Task: estimate the PBEsol ΔSCF on r2SCAN+rVV10 geometries result for a C atom (in CF2; bonded to 2 F, and to O and Si of the surface) of reacted CF2 (turned into CHF2O (with OH from the slab, on Si)) on α-cristobalite SiO2(101) slab with single (Q3) silanols at a coverage of 4.9 nm⁻² (coverage 0.61 per nm²) (remark: not checked against measurements; other products may be lower).
Answer: C 1s binding energy shift relative to C bonded to 2 F in gas-phase CF2 -2.21 eV